{"formula": "lone Cu adatom on 1.5% biaxially compressed Pt(111)", "xc": "r2SCAN+rVV10", "remark": "not checked against measurements; the program warned about an electronic state", "Ed (hopping, easiest direction) [eV]": 0.183}